{"compound": "a-HfO2 with an OH site density of 6.7 sites/nm²", "system": "reaction O-H* + HfCp2Cl2 → O-Hf(C5H5)Cl2* + CpH (HfCp2Cl2 = dichlorobis(cyclopentadienyl)hafnium) at a full inhibitor layer of butanethiol (bound by BuSH + OH* → C4H9S* + H2O; 3.3 per nm²), 1.19 nm² cell, gas at 10 Pa", "method": "transition-state theory on HSE06-D3(BJ)//r2SCAN+rVV10", "remark": "not checked against measurements; a surface atom is drawn up, over an unknown barrier; from a constrained structure, not a true saddle; one patch of a glass that a learned potential made; with estimated vibrations", "log10 of the net rate per site in s⁻¹, ignoring competing reactions (150 °C)": -19.4, "log10 of the net rate per site in s⁻¹, ignoring competing reactions (250 °C)": -16.1, "log10 of the net rate per site in s⁻¹, ignoring competing reactions (350 °C)": -13.9}
{"compound": "amorphous Si3N4 with 4.3 NH2 and 4.3 NH per nm²", "system": "reaction N-[C3H7Cl2Si]* + HfCl4 → N-HfCl3* + [C3H7Cl2Si]Cl at a full inhibitor layer of trichloro(propyl)silane (bound by Si(nPr)Cl3 + H* → SiC3H7Cl2* + HCl; 2.6 per nm²), 1.16 nm² cell, gas at 10 Pa", "method": "transition-state theory on r2SCAN+rVV10", "remark": "not checked against measurements; a higher saddle may lie on the way; its edge-sharing tetrahedra may be unusually reactive; one patch of a glass that a learned potential made; the slab has a lower form; with estimated vibrations", "log10 of the net rate per site in s⁻¹, ignoring competing reactions (150 °C)": -29.9, "log10 of the net rate per site in s⁻¹, ignoring competing reactions (250 °C)": -24.6, "log10 of the net rate per site in s⁻¹, ignoring competing reactions (350 °C)": -20.9}
{"compound": "a-SiO2 with an OH site density of 4.1 sites/nm²", "system": "reaction PhSH → SPh* + H* (by S-H scission, opening one of the surface's Si-O bonds; PhSH = benzenethiol), 1.45 nm² cell, gas at 10 Pa", "method": "transition-state theory on HSE06-D3(BJ)//r2SCAN+rVV10", "remark": "r2SCAN+rVV10 missed its lab check on sticking probabilities; one patch of a glass that a learned potential made; the product can fall back, so it assumes a further step that takes 1 s; the slab has a lower form; with estimated vibrations", "log10 of the net rate per site in s⁻¹, ignoring competing reactions (150 °C)": -14.8, "log10 of the net rate per site in s⁻¹, ignoring competing reactions (250 °C)": -14.9, "log10 of the net rate per site in s⁻¹, ignoring competing reactions (350 °C)": -14.9, "log10 of the net rate per site in s⁻¹, ignoring competing reactions (450 °C)": -15.0}
{"compound": "bare Mo(110) surface", "system": "reaction EtSH → C2H5S* + H* (EtSH = ethanethiol), 1.12 nm² cell, gas at 10 Pa", "method": "transition-state theory on r2SCAN+rVV10", "remark": "this method missed its lab check on sticking probabilities; an upper limit; no saddle was found", "log10 of the net rate per site in s⁻¹, ignoring competing reactions (150 °C)": 4.5, "log10 of the net rate per site in s⁻¹, ignoring competing reactions (250 °C)": 4.5, "log10 of the net rate per site in s⁻¹, ignoring competing reactions (350 °C)": 4.4, "log10 of the net rate per site in s⁻¹, ignoring competing reactions (450 °C)": 4.4}